DFT results

crystal & theory & remark & result \\
\hline
a-HfSiO$_{4}$–largely disordered CdTc interface, interfacial oxygen 2 nm⁻² & r2SCAN & a learned potential made the glass; this method failed its lab check & Φ$_{m}$,eff 4.759 eV \\
a-HfSiO$_{4}$–crystalline Ru interface, interfacial oxygen 2 nm⁻² & r2SCAN & a learned potential made the glass; this method failed its lab check & Φ$_{m}$,eff 5.349 eV \\
a-HfSiO$_{4}$–crystalline W$_{3}$Mg interface & r2SCAN & a learned potential made the glass; this method failed its lab check & Φ$_{m}$,eff 3.986 eV \\
a-HfO$_{2}$–Ni$_{3}$Al interface & r2SCAN & a learned potential made the glass; this method failed a lab check: effective work function on HfO₂ & Φ$_{m}$,eff 4.020 eV \\
a-HfO$_{2}$–Mo$_{3}$Ba interface & r2SCAN & a learned potential made the glass; this method failed a lab check: effective work function on HfO₂ & Φ$_{m}$,eff 3.282 eV \\
a-ZrO$_{2}$–crystalline Mo$_{3}$TaN$_{4}$ interface, interfacial oxygen 2 nm⁻² & r2SCAN & a learned potential made the glass; this method failed its lab check & Φ$_{m}$,eff 4.199 eV \\
a-HfO$_{2}$–crystalline IrNi interface, interfacial oxygen 4.5 nm⁻² & r2SCAN & a learned potential made the glass; this method failed its lab check & Φ$_{m}$,eff 5.377 eV \\
a-Al$_{2}$O$_{3}$–largely disordered La interface, interfacial oxygen 7 nm⁻² & r2SCAN & a learned potential made the glass; this method failed its lab check & Φ$_{m}$,eff 3.096 eV \\
a-Al$_{2}$O$_{3}$–crystalline Mo$_{3}$TiN$_{4}$ interface, interfacial oxygen 2 nm⁻² & r2SCAN & a learned potential made the glass; this method failed its lab check & Φ$_{m}$,eff 4.279 eV \\
a-HfO$_{2}$–TaSi interface & r2SCAN & a learned potential made the glass; this method failed a lab check: effective work function on HfO₂ & Φ$_{m}$,eff 4.005 eV \\
a-Al$_{2}$O$_{3}$–Ta$_{3}$Sc interface & r2SCAN & a learned potential made the glass; this method failed a lab check: effective work function on HfO₂ & Φ$_{m}$,eff 3.539 eV \\
a-Al$_{2}$O$_{3}$–crystalline HfWC$_{2}$ interface, interfacial oxygen 7 nm⁻² & r2SCAN & a learned potential made the glass; this method failed its lab check & Φ$_{m}$,eff 4.519 eV \\
largely disordered CrTl on amorphous Al2O3 with 7 O/nm² between them & r2SCAN & a learned potential made the glass; this method failed its lab check & Φ$_{m}$,eff 4.572 eV \\
a-HfO$_{2}$–Ba$_{3}$In interface & r2SCAN & a learned potential made the glass; this method failed a lab check: effective work function on HfO₂ & Φ$_{m}$,eff 3.155 eV \\
a-Al$_{2}$O$_{3}$–crystalline Ru$_{3}$Mo interface & r2SCAN & a learned potential made the glass; this method failed its lab check & Φ$_{m}$,eff 4.607 eV \\
a-ZrO$_{2}$–largely disordered AlSc interface, interfacial oxygen 4.5 nm⁻² & r2SCAN & a learned potential made the glass; this method failed its lab check & Φ$_{m}$,eff 3.443 eV \\
a-ZrO$_{2}$–crystalline HfWC$_{2}$ interface, interfacial oxygen 4.5 nm⁻² & r2SCAN & a learned potential made the glass; this method failed its lab check & Φ$_{m}$,eff 3.734 eV \\
crystalline Ta3HfN4 on amorphous HfSiO4 with 2 O/nm² between them & r2SCAN & a learned potential made the glass; this method failed its lab check & Φ$_{m}$,eff 5.541 eV \\
a-HfO$_{2}$–crystalline Rh$_{3}$Hf interface, interfacial oxygen 2 nm⁻² & r2SCAN & a learned potential made the glass; this method failed its lab check & Φ$_{m}$,eff 4.503 eV \\
a-SiO$_{2}$–In$_{3}$Pt interface & r2SCAN & a learned potential made the glass & Φ$_{m}$,eff 3.995 eV; work function Φ of the detached electrode 4.019 eV; work of separation with slabs frozen at the interface geometry 0.073 J/m^2 \\
a-ZrO$_{2}$–crystalline Ta$_{3}$AlC$_{4}$ interface & r2SCAN & a learned potential made the glass; this method failed its lab check & Φ$_{m}$,eff 3.775 eV \\
Mn3Ta on amorphous Al2O3 & r2SCAN & a learned potential made the glass; this method failed a lab check: effective work function on HfO₂ & Φ$_{m}$,eff 3.847 eV \\
a-Al$_{2}$O$_{3}$–In$_{3}$Mo interface & r2SCAN & a learned potential made the glass; this method failed a lab check: effective work function on HfO₂ & Φ$_{m}$,eff 3.942 eV \\
a-ZrO$_{2}$–largely disordered Al$_{3}$Zn interface, interfacial oxygen 7 nm⁻² & r2SCAN & a learned potential made the glass; this method failed its lab check & Φ$_{m}$,eff 3.477 eV \\